Calculated properties

Compound & Symmetry & Theory & E$_{f}$ [eV/atom] \\
\hline
C$_{11}$H$_{21}$N$_{3}$ & Cc & r2SCAN+rVV10 & -0.14 \\